First-principles data

Crystal	Symmetry	Case	Functional	Remark	Result
high-pressure clinoenstatite (MgSiO₃)	C2/c	[001]–[010] shear strain: +1.8%	r2SCAN	doubtful	harmonic mean of the directional hole effective masses 2.629 m_0
Hf₅Os₄Co	P4/mmm	-	HSE12s	-	mean atomic volume 16.8 Å³/atom
FeCu2	Fmmm	+0.75% biaxial strain in the (001) plane	MACE-MPA-0 (machine-learned potential)	not the ground state	energy relative to the unstrained structure 0.658 meV per atom; average in-plane stress (tensile positive) 1.163 GPa
Na₂LiNiH₆	Fm3̄m	at 3 GPa	r2SCAN	doubtful	volume change -5.585 %
Pt₃Fe₃Cu₂	Cmmm	-	HSE06	-	density of states within about 0.2 eV of the Fermi energy 0.345 states/eV per atom; DOS spin polarization near EF -45.91 %; maximum spin magnetic moment on a single atom 3.563 μ_B
CuMn₂InS₄	I4̄2m	-	MS-PBEl	-	calculated min. direct gap 1.442 eV
SrBaBi	I4/mmm	-	r2SCAN	-	formation energy per atom -0.93 eV per atom
Mn₃Co₄	I4mm	-	MEAM (force field)	-	bulk modulus B0 175 GPa
HfWN₂	P6̄	+1.6% (101̄0) biaxial strain, out-of-plane dimension fixed	r2SCAN	-	density of states within about 0.4 eV of the Fermi energy 0.170 states/eV per atom; energy relative to the unstrained structure 12.73 meV per atom; average in-plane stress (tensile positive) 10.96 GPa
BeHg₃TeS₃	Amm2	-	SCAN	-	mean atomic volume 24.6 Å³/atom
MgCdHgSe3	C2221	-	PBEsol+D3(BJ)	-	formation energy per atom -0.61 eV per atom
CaMnCl₆	R3̄	-	SCAN+rVV10	-	formation energy per atom -1.73 eV per atom
V₄AlGa	Cmmm	-	LAK	-	density of states within about 0.2 eV of the Fermi energy 0.899 states/eV per atom
Pb₂CSn	Ama2	ε_biax = +0.5% in the (001) plane	PBEsol	-	mean atomic volume 25.3 Å³/atom
Ba₂Al₃GaO₈	P3	-	MACE-MPA-0+D3(BJ) (machine-learned potential)	-	mean atomic volume 15.5 Å³/atom
ScGaN₂	Cm	-	LAK	-	mean atomic volume 10.8 Å³/atom